PBEsol ΔSCF on r²SCAN+rVV10 geometries run on bare Co(0001) surface, surface Co atom (bonded to 9 Co, and to W of the adsorbate; 0.1 Å below the adsorbate-free surface's top heavy atom) beside intact adsorbed WCl5, adsorption density 1.19 nm⁻² (remark: its lab check passed, but had no case like this; its calibration, in a metal, may not carry over; about the mean of a spin-split line) finished: core-level Co 2p3/2 binding energy (from the Fermi level, calibrated to one measured line) = 778.35 eV